Simulation summary

F at the Σ17 (410)[001] symmetric tilt grain boundary in fcc Cu (substituting for Cu, 1.26 solute atoms per nm²) was studied in LAK + Landauer transport (remark: the same calculation in r2SCAN missed its lab check on pure metals' clean boundaries; may not be converged), where its solute-induced increase in specific grain boundary resistance equals 0.118 fΩ m², its RA product equals 0.251 fΩ m², its mean electron reflection probability equals 22.1 % and its area-normalized Landauer conductance equals 0.8814 ×10¹⁵ S/m².
Within PBEsol + Landauer transport, magnesium on the Ni sublattice at the Σ3 (111)[11̄0] symmetric tilt grain boundary in NiAl with the CsCl structure (7.04 solute atoms per nm²) (remark: the same calculation in r2SCAN missed its lab check on pure metals' clean boundaries; the solute changed the boundary's structure; may not be converged) is found to have a solute-induced increase in specific grain boundary resistance of 1.05 fΩ m², a RA product of 1.73 fΩ m², a mean electron reflection probability of 65.2 % and an area-normalized Landauer conductance of 0.3767 ×10¹⁵ S/m².
Within PBEsol + Landauer transport, Cu at the bcc Mo Σ5(001) twist boundary (substituting for Mo, 1.01 solute atoms per nm²) (remark: the same calculation in r2SCAN missed its lab check on pure metals' clean boundaries; may not be converged) is found to have a solute-induced increase in specific grain boundary resistance of 0 fΩ m², a RA product of 1.07 fΩ m², a mean electron reflection probability of 57.6 % and an area-normalized Landauer conductance of 0.5401 ×10¹⁵ S/m².